Relaxed structures from a DFT study of the reaction O-In(acac)2* + H2O → O-In(OH)(acac)* + Hacac (co-reactant's ligand exchange; following O-H* + In(acac)3 → O-In(acac)2* + Hacac; the grafted In is bonded to one O and one OH of the surface) on hydroxylated rutile SnO2(110), with 4.7 terminal OH and 4.7 bridging OH per nm²

They can include metastable forms and reference structures, such as a clean host or a free molecule. Learned potentials proposed many of the starting structures, and made any amorphous part.

A slab (C10H39InO113Sn48), relaxed in r2SCAN+rVV10 with the first 90 atoms held:
211
Lattice="11.7086 0 0 4.0184 10.9974 0 0 0 32.5" pbc="T T F"
H 0.828 0.143 6.003
H 3.453 1.976 6.006
H 6.062 3.806 6
H 8.692 5.643 6.003
H 11.317 7.475 6.007
H 13.927 9.304 6.001
O 2.922 1.295 6.444
O 5.537 3.125 6.444
O 8.164 4.962 6.444
O 10.786 6.794 6.445
O 13.402 8.622 6.445
O 4.319 10.459 6.444
H 6.565 1.755 6.693
H 9.187 3.588 6.692
H 11.807 5.422 6.694
H 2.718 7.256 6.695
H 5.341 9.089 6.694
H 7.963 10.921 6.693
O 7.095 1.01 7.107
O 9.716 2.843 7.107
O 12.337 4.676 7.109
O 3.249 6.51 7.108
O 5.871 8.343 7.108
O 8.492 10.176 7.108
O 9.669 0.12 8.24
O 12.29 1.953 8.241
O 3.202 3.786 8.242
O 5.824 5.618 8.24
O 8.445 7.452 8.241
O 11.066 9.284 8.242
Sn 2.659 1.777 8.392
Sn 5.279 3.61 8.392
Sn 7.901 5.443 8.391
Sn 10.522 7.275 8.392
Sn 13.143 9.109 8.392
Sn 4.056 10.942 8.392
Sn 8.5 1.793 8.464
Sn 11.122 3.626 8.466
Sn 2.034 5.459 8.466
Sn 4.655 7.292 8.465
Sn 7.277 9.125 8.466
Sn 9.898 10.958 8.466
O 4.719 1.633 8.638
O 7.339 3.466 8.635
O 9.961 5.299 8.638
O 12.582 7.132 8.638
O 3.494 8.965 8.635
O 6.116 10.798 8.637
O 7.262 0.776 9.745
O 9.883 2.609 9.745
O 12.504 4.442 9.746
O 3.417 6.274 9.746
O 6.038 8.107 9.745
O 8.659 9.94 9.746
O 11.658 0.071 10.449
O 5.192 3.738 10.449
O 7.813 5.57 10.449
O 2.571 1.904 10.45
O 10.434 7.403 10.45
O 13.056 9.236 10.45
Sn 1.314 0.911 11.747
O 5.114 1.058 11.712
Sn 3.936 2.744 11.747
O 7.735 2.891 11.712
Sn 6.556 4.577 11.747
O 10.356 4.724 11.713
Sn 9.178 6.41 11.747
O 12.977 6.557 11.713
Sn 11.799 8.243 11.747
O 3.89 8.39 11.713
Sn 14.42 10.076 11.748
O 6.511 10.223 11.714
Sn 7.173 0.904 11.802
Sn 9.794 2.737 11.802
Sn 12.415 4.57 11.802
Sn 3.328 6.403 11.802
Sn 5.949 8.236 11.802
Sn 8.57 10.069 11.802
O 9.226 0.759 11.857
O 11.847 2.592 11.857
O 2.76 4.425 11.858
O 5.381 6.258 11.858
O 8.002 8.091 11.858
O 10.623 9.924 11.857
O 2.657 1.782 13.054
O 5.278 3.615 13.054
O 7.899 5.448 13.054
O 10.52 7.28 13.054
O 13.141 9.114 13.054
O 4.054 10.947 13.054
O 7.125 0.973 13.844
O 9.751 2.809 13.846
O 12.371 4.637 13.849
O 5.898 8.294 13.847
O 8.526 10.135 13.844
O 3.285 6.467 13.851
O 12.261 1.998 15.05
Sn 11.699 0.016 15.102
O 9.647 0.163 15.052
Sn 2.603 1.845 15.106
Sn 8.474 1.847 15.147
Sn 5.231 3.683 15.096
O 3.176 3.824 15.068
Sn 7.854 5.513 15.098
O 5.799 5.664 15.055
Sn 10.473 7.349 15.098
O 8.417 7.494 15.051
Sn 7.237 9.171 15.138
Sn 13.097 9.182 15.105
O 11.04 9.33 15.058
Sn 5.843 0.013 15.153
O 4.664 1.696 15.184
O 7.289 3.529 15.183
Sn 11.09 3.681 15.166
O 9.913 5.365 15.173
Sn 13.712 5.511 15.155
O 12.532 7.197 15.191
Sn 4.621 7.342 15.167
O 3.446 9.027 15.181
O 6.065 10.857 15.172
O 7.213 0.86 16.437
O 8.578 10.02 16.441
O 9.824 2.691 16.455
O 12.456 4.536 16.457
O 3.354 6.362 16.465
O 5.97 8.222 16.462
O 5.155 3.799 17.15
O 7.783 5.623 17.148
O 11.645 0.111 17.156
O 2.509 1.913 17.168
O 10.399 7.46 17.153
O 13.045 9.286 17.16
O 5.066 1.111 18.218
O 10.315 4.795 18.218
O 7.683 2.944 18.321
Sn 3.902 2.772 18.396
Sn 6.538 4.616 18.431
Sn 9.15 6.452 18.431
O 12.962 6.626 18.363
Sn 11.78 8.285 18.427
O 3.837 8.435 18.36
Sn 14.404 10.148 18.45
O 6.464 10.26 18.438
Sn 1.255 0.942 18.498
Sn 7.13 0.957 18.486
Sn 9.751 2.823 18.525
Sn 12.369 4.641 18.518
Sn 3.303 6.448 18.532
Sn 5.895 8.296 18.526
Sn 8.538 10.12 18.488
O 9.196 0.833 18.637
O 11.829 2.638 18.641
O 2.729 4.435 18.635
O 5.397 6.29 18.573
O 10.598 9.946 18.56
O 7.971 8.122 18.666
O 13.068 9.236 19.74
O 2.708 1.759 19.806
O 5.293 3.567 19.788
O 7.939 5.405 19.792
O 10.556 7.24 19.792
O 4.04 10.928 19.806
H 3.247 1.029 20.207
H 5.813 2.821 20.193
H 8.493 4.664 20.203
H 11.079 6.475 20.185
O 9.588 3.423 20.449
O 8.51 10.65 20.431
O 6.741 1.279 20.453
O 12.013 5.05 20.468
O 3.372 6.617 20.53
O 5.585 8.407 20.586
H 13.442 9.021 20.643
H 6.031 0.647 20.689
H 11.325 4.418 20.749
H 5.037 7.616 20.781
H 3.136 5.772 20.93
H 7.946 10.136 21.023
H 9.275 2.737 21.095
H 8.02 1.254 21.621
In 4.567 10.006 21.667
H 12.628 6.901 21.856
O 14.326 9.079 21.951
O 6.411 10.973 22.11
O 8.713 1.609 22.219
H 4.371 1.984 22.192
H 9.442 0.973 22.278
H 11.886 8.442 22.309
C 12.576 7.664 22.642
O 11.351 0.688 22.683
C 2.599 1.007 22.839
C 13.946 8.226 22.841
C 4.037 1.383 23.044
H 10.61 3.294 23.026
H 4.662 0.492 23.078
C 11.934 1.66 23.273
C 1.61 1.814 23.403
H 12.191 7.193 23.544
O 5.037 8.954 23.489
C 11.038 2.714 23.848
H 4.174 1.978 23.945
C 3.006 7.795 23.915
H 1.952 2.672 23.964
C 4.337 8.156 24.18
H 10.197 2.253 24.365
H 11.577 3.386 24.513
H 14.249 7.095 24.594
H 5.871 6.951 25.011
C 5.035 7.558 25.367
H 4.377 6.944 25.978
H 5.461 8.361 25.97

A slab (C10H39InO113Sn48), relaxed in r2SCAN+rVV10 with the first 90 atoms held:
211
Lattice="11.7086 0 0 4.0184 10.9974 0 0 0 32.5" pbc="T T F"
H 0.828 0.143 6.003
H 3.453 1.976 6.006
H 6.062 3.806 6
H 8.692 5.643 6.003
H 11.317 7.475 6.007
H 13.927 9.304 6.001
O 2.922 1.295 6.444
O 5.537 3.125 6.444
O 8.164 4.962 6.444
O 10.786 6.794 6.445
O 13.402 8.622 6.445
O 4.319 10.459 6.444
H 6.565 1.755 6.693
H 9.187 3.588 6.692
H 11.807 5.422 6.694
H 2.718 7.256 6.695
H 5.341 9.089 6.694
H 7.963 10.921 6.693
O 7.095 1.01 7.107
O 9.716 2.843 7.107
O 12.337 4.676 7.109
O 3.249 6.51 7.108
O 5.871 8.343 7.108
O 8.492 10.176 7.108
O 9.669 0.12 8.24
O 12.29 1.953 8.241
O 3.202 3.786 8.242
O 5.824 5.618 8.24
O 8.445 7.452 8.241
O 11.066 9.284 8.242
Sn 2.659 1.777 8.392
Sn 5.279 3.61 8.392
Sn 7.901 5.443 8.391
Sn 10.522 7.275 8.392
Sn 13.143 9.109 8.392
Sn 4.056 10.942 8.392
Sn 8.5 1.793 8.464
Sn 11.122 3.626 8.466
Sn 2.034 5.459 8.466
Sn 4.655 7.292 8.465
Sn 7.277 9.125 8.466
Sn 9.898 10.958 8.466
O 4.719 1.633 8.638
O 7.339 3.466 8.635
O 9.961 5.299 8.638
O 12.582 7.132 8.638
O 3.494 8.965 8.635
O 6.116 10.798 8.637
O 7.262 0.776 9.745
O 9.883 2.609 9.745
O 12.504 4.442 9.746
O 3.417 6.274 9.746
O 6.038 8.107 9.745
O 8.659 9.94 9.746
O 11.658 0.071 10.449
O 5.192 3.738 10.449
O 7.813 5.57 10.449
O 2.571 1.904 10.45
O 10.434 7.403 10.45
O 13.056 9.236 10.45
Sn 1.314 0.911 11.747
O 5.114 1.058 11.712
Sn 3.936 2.744 11.747
O 7.735 2.891 11.712
Sn 6.556 4.577 11.747
O 10.356 4.724 11.713
Sn 9.178 6.41 11.747
O 12.977 6.557 11.713
Sn 11.799 8.243 11.747
O 3.89 8.39 11.713
Sn 14.42 10.076 11.748
O 6.511 10.223 11.714
Sn 7.173 0.904 11.802
Sn 9.794 2.737 11.802
Sn 12.415 4.57 11.802
Sn 3.328 6.403 11.802
Sn 5.949 8.236 11.802
Sn 8.57 10.069 11.802
O 9.226 0.759 11.857
O 11.847 2.592 11.857
O 2.76 4.425 11.858
O 5.381 6.258 11.858
O 8.002 8.091 11.858
O 10.623 9.924 11.857
O 2.657 1.782 13.054
O 5.278 3.615 13.054
O 7.899 5.448 13.054
O 10.52 7.28 13.054
O 13.141 9.114 13.054
O 4.054 10.947 13.054
O 7.126 0.966 13.846
O 9.75 2.803 13.843
O 12.374 4.636 13.847
O 3.288 6.462 13.85
O 5.907 8.288 13.848
O 8.531 10.13 13.847
Sn 11.702 0.016 15.105
O 9.647 0.163 15.062
Sn 2.608 1.838 15.115
Sn 8.467 1.843 15.148
O 12.267 1.997 15.057
Sn 5.229 3.677 15.097
O 3.172 3.818 15.074
Sn 7.856 5.511 15.091
O 5.797 5.661 15.066
Sn 10.478 7.345 15.096
O 8.422 7.494 15.06
Sn 7.244 9.173 15.143
Sn 13.102 9.179 15.104
O 11.043 9.326 15.066
Sn 5.844 0.007 15.159
O 4.665 1.69 15.184
O 7.287 3.527 15.172
Sn 11.093 3.68 15.153
O 9.915 5.362 15.167
Sn 13.713 5.509 15.155
O 12.535 7.194 15.183
Sn 4.623 7.342 15.163
O 3.451 9.027 15.172
O 6.067 10.854 15.165
O 7.193 0.87 16.445
O 9.827 2.695 16.438
O 12.447 4.539 16.459
O 3.347 6.369 16.458
O 5.966 8.236 16.458
O 8.572 10.037 16.458
O 5.149 3.763 17.149
O 7.795 5.609 17.134
O 11.668 0.1 17.161
O 2.53 1.881 17.187
O 10.419 7.441 17.152
O 13.066 9.269 17.156
O 5.054 1.095 18.348
O 7.679 2.941 18.262
O 10.311 4.785 18.253
Sn 3.896 2.771 18.426
Sn 6.537 4.607 18.405
Sn 9.152 6.445 18.417
O 12.964 6.624 18.383
Sn 11.792 8.286 18.421
O 3.845 8.431 18.363
Sn 1.255 0.938 18.523
Sn 7.139 0.957 18.503
Sn 9.744 2.813 18.491
Sn 12.369 4.636 18.52
O 5.398 6.276 18.515
Sn 3.307 6.449 18.523
Sn 5.91 8.283 18.516
O 10.621 9.949 18.533
Sn 8.546 10.115 18.519
Sn 14.417 10.143 18.453
O 6.488 10.261 18.503
O 9.209 0.824 18.593
O 11.808 2.639 18.649
O 2.731 4.448 18.622
O 7.98 8.104 18.624
O 13.077 9.234 19.739
O 2.659 1.812 19.783
O 5.296 3.592 19.791
O 7.928 5.404 19.778
O 10.541 7.258 19.796
O 4.051 10.912 19.821
H 5.816 2.858 20.216
H 8.46 4.652 20.184
H 11.056 6.492 20.194
O 9.446 3.289 20.443
O 6.914 1.397 20.466
O 12.016 5.074 20.464
O 3.435 6.587 20.53
O 8.685 10.235 20.547
O 5.608 8.294 20.556
H 13.486 9.029 20.634
H 2.467 2.155 20.706
H 4.978 7.545 20.704
H 8.871 2.621 20.843
H 6.326 0.727 20.85
H 11.458 4.382 20.855
H 3.479 5.696 20.896
H 8.943 9.367 20.88
H 7.416 10.634 21.386
In 4.697 9.923 21.64
H 12.411 7.253 21.947
O 14.397 9.095 21.896
O 6.621 10.784 21.981
H 2.493 0.744 22.197
H 9.364 0.982 22.279
O 2.335 2.445 22.263
H 13.609 5.244 22.28
H 11.887 8.877 22.401
C 12.479 8.019 22.727
O 11.924 0.63 22.785
C 1.503 3.231 22.806
C 13.916 8.409 22.878
C 11.249 1.693 22.953
C 9.767 1.536 23.132
C 11.852 2.948 23.058
H 9.247 2.487 23.229
C 2.008 4.604 23.16
H 11.231 3.773 23.384
H 3.064 4.549 23.424
O 5.094 8.777 23.419
H 12.063 7.611 23.646
H 9.577 0.925 24.018
H 13.149 5.058 23.971
C 14.63 8.002 23.994
C 4.305 8.168 24.195
H 14.086 7.447 24.744
H 5.759 6.92 25.106
C 4.939 7.569 25.417
H 4.235 7.007 26.026
H 5.379 8.371 26.013

A slab (C10H39InO113Sn48), relaxed in r2SCAN+rVV10 with the first 90 atoms held:
211
Lattice="11.7086 0 0 4.0184 10.9974 0 0 0 32.5" pbc="T T F"
H 0.828 0.143 6.003
H 3.453 1.976 6.006
H 6.062 3.806 6
H 8.692 5.643 6.003
H 11.317 7.475 6.007
H 13.927 9.304 6.001
O 2.922 1.295 6.444
O 5.537 3.125 6.444
O 8.164 4.962 6.444
O 10.786 6.794 6.445
O 13.402 8.622 6.445
O 4.319 10.459 6.444
H 6.565 1.755 6.693
H 9.187 3.588 6.692
H 11.807 5.422 6.694
H 2.718 7.256 6.695
H 5.341 9.089 6.694
H 7.963 10.921 6.693
O 7.095 1.01 7.107
O 9.716 2.843 7.107
O 12.337 4.676 7.109
O 3.249 6.51 7.108
O 5.871 8.343 7.108
O 8.492 10.176 7.108
O 9.669 0.12 8.24
O 12.29 1.953 8.241
O 3.202 3.786 8.242
O 5.824 5.618 8.24
O 8.445 7.452 8.241
O 11.066 9.284 8.242
Sn 2.659 1.777 8.392
Sn 5.279 3.61 8.392
Sn 7.901 5.443 8.391
Sn 10.522 7.275 8.392
Sn 13.143 9.109 8.392
Sn 4.056 10.942 8.392
Sn 8.5 1.793 8.464
Sn 11.122 3.626 8.466
Sn 2.034 5.459 8.466
Sn 4.655 7.292 8.465
Sn 7.277 9.125 8.466
Sn 9.898 10.958 8.466
O 4.719 1.633 8.638
O 7.339 3.466 8.635
O 9.961 5.299 8.638
O 12.582 7.132 8.638
O 3.494 8.965 8.635
O 6.116 10.798 8.637
O 7.262 0.776 9.745
O 9.883 2.609 9.745
O 12.504 4.442 9.746
O 3.417 6.274 9.746
O 6.038 8.107 9.745
O 8.659 9.94 9.746
O 11.658 0.071 10.449
O 5.192 3.738 10.449
O 7.813 5.57 10.449
O 2.571 1.904 10.45
O 10.434 7.403 10.45
O 13.056 9.236 10.45
Sn 1.314 0.911 11.747
O 5.114 1.058 11.712
Sn 3.936 2.744 11.747
O 7.735 2.891 11.712
Sn 6.556 4.577 11.747
O 10.356 4.724 11.713
Sn 9.178 6.41 11.747
O 12.977 6.557 11.713
Sn 11.799 8.243 11.747
O 3.89 8.39 11.713
Sn 14.42 10.076 11.748
O 6.511 10.223 11.714
Sn 7.173 0.904 11.802
Sn 9.794 2.737 11.802
Sn 12.415 4.57 11.802
Sn 3.328 6.403 11.802
Sn 5.949 8.236 11.802
Sn 8.57 10.069 11.802
O 9.226 0.759 11.857
O 11.847 2.592 11.857
O 2.76 4.425 11.858
O 5.381 6.258 11.858
O 8.002 8.091 11.858
O 10.623 9.924 11.857
O 2.657 1.782 13.054
O 5.278 3.615 13.054
O 7.899 5.448 13.054
O 10.52 7.28 13.054
O 13.141 9.114 13.054
O 4.054 10.947 13.054
O 7.121 0.97 13.846
O 9.748 2.809 13.843
O 12.371 4.639 13.847
O 5.903 8.297 13.848
O 8.527 10.134 13.849
O 3.284 6.467 13.85
O 12.262 1.998 15.044
Sn 11.699 0.016 15.1
O 9.646 0.162 15.053
Sn 2.604 1.845 15.103
Sn 8.468 1.844 15.145
Sn 5.23 3.683 15.093
O 3.173 3.826 15.061
Sn 7.856 5.515 15.098
O 5.8 5.665 15.057
Sn 10.473 7.349 15.102
O 8.42 7.495 15.054
Sn 7.241 9.175 15.148
Sn 13.096 9.182 15.106
O 11.039 9.327 15.062
Sn 5.84 0.01 15.165
O 4.664 1.696 15.183
O 7.289 3.531 15.182
Sn 11.092 3.681 15.154
O 9.914 5.365 15.177
Sn 13.71 5.511 15.155
O 12.531 7.196 15.192
Sn 4.623 7.344 15.161
O 3.445 9.026 15.181
O 6.065 10.858 15.172
O 7.214 0.854 16.439
O 9.83 2.695 16.44
O 12.445 4.544 16.46
O 3.351 6.364 16.459
O 5.97 8.22 16.461
O 8.583 10.014 16.463
O 5.145 3.803 17.14
O 11.644 0.109 17.15
O 2.507 1.922 17.16
O 7.792 5.634 17.151
O 10.402 7.455 17.166
O 13.043 9.274 17.163
O 5.073 1.115 18.21
O 7.688 2.955 18.263
O 10.308 4.788 18.28
Sn 3.906 2.767 18.395
Sn 6.535 4.615 18.412
Sn 9.147 6.458 18.445
O 12.961 6.621 18.387
Sn 11.78 8.287 18.442
O 3.831 8.431 18.36
Sn 14.4 10.145 18.445
O 6.461 10.258 18.414
Sn 1.258 0.942 18.486
Sn 7.129 0.968 18.494
Sn 9.749 2.81 18.495
Sn 12.372 4.635 18.525
Sn 3.306 6.441 18.518
Sn 5.89 8.302 18.521
Sn 8.538 10.136 18.528
O 9.194 0.823 18.6
O 11.823 2.637 18.641
O 2.732 4.431 18.629
O 5.403 6.295 18.55
O 10.603 9.952 18.593
O 7.968 8.126 18.71
O 2.715 1.74 19.783
O 5.3 3.575 19.776
O 7.923 5.405 19.801
O 10.555 7.239 19.808
O 13.079 9.224 19.754
O 4.033 10.939 19.788
H 3.244 1.005 20.214
H 5.836 2.825 20.177
H 8.449 4.66 20.21
H 11.065 6.484 20.216
O 6.826 1.424 20.442
O 8.458 10.723 20.448
O 9.489 3.254 20.459
O 12.059 5.017 20.488
O 3.422 6.58 20.519
O 5.538 8.414 20.586
H 13.453 8.96 20.642
H 4.923 7.657 20.744
H 6.182 0.77 20.772
H 11.477 4.323 20.834
H 8.955 2.558 20.868
H 3.333 5.697 20.896
H 8.243 10.018 21.101
H 7.211 8.248 21.623
In 4.501 10.08 21.676
H 12.773 6.707 21.903
O 14.393 8.923 21.937
H 3.332 3.217 22.124
O 2.103 0.355 22.186
O 7.861 8.668 22.211
H 4.16 1.658 22.355
H 12.009 8.199 22.466
C 2.032 1.575 22.568
O 10.959 0.537 22.677
C 3.348 2.292 22.705
C 12.75 7.438 22.719
C 14.104 8.056 22.836
C 0.866 2.27 22.89
H 7.291 9.043 22.896
C 11.283 1.731 22.972
H 9.213 2.196 23.221
H 12.692 3.309 23.171
H 10.279 3.628 23.198
O 5.171 8.989 23.414
C 10.181 2.592 23.522
H 12.45 6.926 23.631
H 3.522 2.561 23.75
C 3.254 7.649 23.86
C 4.564 8.089 24.081
H 2.871 6.899 24.538
H 10.231 2.574 24.615
H 6.282 7.057 24.773
C 5.367 7.481 25.193
H 4.823 6.709 25.733
H 5.67 8.268 25.887

A slab (C10H39InO113Sn48), relaxed in r2SCAN+rVV10 with the first 90 atoms held:
211
Lattice="11.7086 0 0 4.0184 10.9974 0 0 0 32.5" pbc="T T F"
H 0.828 0.143 6.003
H 3.453 1.976 6.006
H 6.062 3.806 6
H 8.692 5.643 6.003
H 11.317 7.475 6.007
H 13.927 9.304 6.001
O 2.922 1.295 6.444
O 5.537 3.125 6.444
O 8.164 4.962 6.444
O 10.786 6.794 6.445
O 13.402 8.622 6.445
O 4.319 10.459 6.444
H 6.565 1.755 6.693
H 9.187 3.588 6.692
H 11.807 5.422 6.694
H 2.718 7.256 6.695
H 5.341 9.089 6.694
H 7.963 10.921 6.693
O 7.095 1.01 7.107
O 9.716 2.843 7.107
O 12.337 4.676 7.109
O 3.249 6.51 7.108
O 5.871 8.343 7.108
O 8.492 10.176 7.108
O 9.669 0.12 8.24
O 12.29 1.953 8.241
O 3.202 3.786 8.242
O 5.824 5.618 8.24
O 8.445 7.452 8.241
O 11.066 9.284 8.242
Sn 2.659 1.777 8.392
Sn 5.279 3.61 8.392
Sn 7.901 5.443 8.391
Sn 10.522 7.275 8.392
Sn 13.143 9.109 8.392
Sn 4.056 10.942 8.392
Sn 8.5 1.793 8.464
Sn 11.122 3.626 8.466
Sn 2.034 5.459 8.466
Sn 4.655 7.292 8.465
Sn 7.277 9.125 8.466
Sn 9.898 10.958 8.466
O 4.719 1.633 8.638
O 7.339 3.466 8.635
O 9.961 5.299 8.638
O 12.582 7.132 8.638
O 3.494 8.965 8.635
O 6.116 10.798 8.637
O 7.262 0.776 9.745
O 9.883 2.609 9.745
O 12.504 4.442 9.746
O 3.417 6.274 9.746
O 6.038 8.107 9.745
O 8.659 9.94 9.746
O 11.658 0.071 10.449
O 5.192 3.738 10.449
O 7.813 5.57 10.449
O 2.571 1.904 10.45
O 10.434 7.403 10.45
O 13.056 9.236 10.45
Sn 1.314 0.911 11.747
O 5.114 1.058 11.712
Sn 3.936 2.744 11.747
O 7.735 2.891 11.712
Sn 6.556 4.577 11.747
O 10.356 4.724 11.713
Sn 9.178 6.41 11.747
O 12.977 6.557 11.713
Sn 11.799 8.243 11.747
O 3.89 8.39 11.713
Sn 14.42 10.076 11.748
O 6.511 10.223 11.714
Sn 7.173 0.904 11.802
Sn 9.794 2.737 11.802
Sn 12.415 4.57 11.802
Sn 3.328 6.403 11.802
Sn 5.949 8.236 11.802
Sn 8.57 10.069 11.802
O 9.226 0.759 11.857
O 11.847 2.592 11.857
O 2.76 4.425 11.858
O 5.381 6.258 11.858
O 8.002 8.091 11.858
O 10.623 9.924 11.857
O 2.657 1.782 13.054
O 5.278 3.615 13.054
O 7.899 5.448 13.054
O 10.52 7.28 13.054
O 13.141 9.114 13.054
O 4.054 10.947 13.054
O 7.125 0.972 13.845
O 9.751 2.809 13.847
O 5.898 8.293 13.848
O 8.526 10.134 13.845
O 12.371 4.636 13.85
O 3.285 6.467 13.852
Sn 11.7 0.015 15.101
O 9.648 0.162 15.053
Sn 2.604 1.844 15.105
Sn 8.474 1.846 15.146
O 12.262 1.997 15.051
Sn 5.231 3.682 15.096
O 3.176 3.823 15.069
Sn 7.855 5.513 15.097
O 5.799 5.664 15.057
Sn 10.474 7.349 15.097
O 8.418 7.494 15.053
Sn 7.238 9.171 15.138
Sn 13.098 9.182 15.104
O 11.041 9.329 15.059
Sn 5.844 0.012 15.153
O 4.665 1.695 15.185
O 7.289 3.528 15.184
Sn 11.09 3.681 15.166
O 9.913 5.364 15.173
Sn 13.712 5.51 15.155
O 12.532 7.197 15.192
Sn 4.621 7.341 15.167
O 3.447 9.026 15.181
O 6.065 10.857 15.172
O 7.213 0.86 16.437
O 8.578 10.019 16.442
O 9.824 2.691 16.455
O 12.456 4.535 16.458
O 3.354 6.361 16.465
O 5.97 8.222 16.462
O 5.156 3.796 17.149
O 7.785 5.622 17.147
O 11.647 0.109 17.156
O 2.51 1.911 17.168
O 10.4 7.458 17.153
O 13.046 9.284 17.16
O 5.067 1.11 18.219
O 10.315 4.793 18.219
O 7.684 2.943 18.322
Sn 3.902 2.77 18.396
Sn 6.539 4.614 18.428
Sn 9.151 6.451 18.43
O 12.963 6.625 18.367
Sn 11.78 8.284 18.426
O 3.837 8.433 18.362
Sn 14.405 10.146 18.449
O 6.464 10.258 18.442
Sn 1.255 0.941 18.498
Sn 7.131 0.956 18.486
Sn 9.753 2.821 18.524
Sn 12.37 4.639 18.519
Sn 3.304 6.446 18.53
Sn 5.896 8.293 18.525
Sn 8.539 10.119 18.489
O 9.197 0.831 18.637
O 11.83 2.637 18.641
O 2.73 4.434 18.636
O 5.397 6.288 18.569
O 10.599 9.945 18.559
O 7.972 8.12 18.666
O 13.068 9.235 19.74
O 2.708 1.758 19.807
O 5.293 3.568 19.788
O 7.938 5.405 19.792
O 10.556 7.239 19.792
O 4.04 10.925 19.805
H 3.243 1.028 20.21
H 5.813 2.822 20.194
H 8.491 4.665 20.204
H 11.079 6.473 20.184
O 9.591 3.419 20.449
O 8.515 10.647 20.431
O 6.743 1.276 20.453
O 12.011 5.047 20.468
O 3.378 6.613 20.53
O 5.583 8.397 20.585
H 13.442 9.014 20.641
H 6.036 0.64 20.689
H 11.321 4.415 20.746
H 5.024 7.61 20.772
H 3.173 5.759 20.927
H 7.956 10.129 21.025
H 9.279 2.734 21.096
H 8.017 1.255 21.621
In 4.571 9.997 21.663
H 12.644 6.874 21.858
O 14.33 9.068 21.952
O 6.413 10.962 22.108
O 8.712 1.601 22.223
H 4.428 1.842 22.188
H 9.438 0.962 22.272
H 11.894 8.415 22.297
C 12.586 7.643 22.638
O 11.355 0.678 22.68
C 13.953 8.21 22.838
C 2.602 0.983 22.855
H 10.63 3.288 23.047
C 4.041 1.338 23.079
H 4.634 0.433 23.215
C 11.937 1.641 23.283
C 1.615 1.787 23.423
H 12.199 7.176 23.542
O 5.038 8.955 23.493
H 4.17 2.004 23.929
C 11.042 2.691 23.866
C 3.016 7.779 23.911
H 1.956 2.636 23.999
C 4.343 8.15 24.18
H 10.19 2.228 24.362
H 11.577 3.348 24.549
H 14.262 7.073 24.586
H 5.881 6.953 25.015
C 5.042 7.556 25.369
H 4.386 6.94 25.98
H 5.463 8.362 25.972
